| Crystal | Symmetry | System | Theory | Remark | γ_surf [J/m²] |
|---|---|---|---|---|---|
| HfTiO₄ (hafnium titanate) | P2₁, no. 4 | (001) surface plane, film 5.1 angstroms in thickness | GGA-PBEsol | - | 2.55 |
| AuCu3-type ScIn₃ | - | (111) surface plane, film 7.7 angstroms in thickness | DFT-LDA | doubtful: it includes the strain energy of another functional's geometry | 0.88 |
| SrPd2P2 | I4/mmm | (100) surface, 8.4 Å film | PET-MAD-S 1.6 (machine-learned potential) | - | 0.93 |
| AlGaP₂ | P3m1, no. 156 | (112̄0) surface plane, film 7.8 angstroms in thickness | DFT-LDA | doubtful: it includes the strain energy of another functional's geometry | 0.92 |